Simulation summary

formula; symmetry; system; method; result
Lu2Ga2SiGe3O14; C2/m; -; PBEsol; me* 0.29 m₀
Pd4InGaAl4; No. 12; under uniaxial strain of -2% in the [001] direction; SOGGA; "electronic density of states near the Fermi level (within about 0.2 eV) 0.251 states/eV per atom; total energy per atom referenced to zero strain 3.300 meV per atom; uniaxial stress σ (positive in tension) -3.239 GPa"
NbGa; No. 63; -; r2SCAN; "total EPC strength λ 0.186; mean free path le of conduction electrons at 300 K 13.51 nm"
AlIn3Se4; No. 221; -; PET-OMat-S (machine-learned potential); "longitudinal acoustic velocity (polycrystalline average) 3.870 km s⁻¹; vt (polycrystal) 1.764 km s⁻¹; θD^el 202.7 K"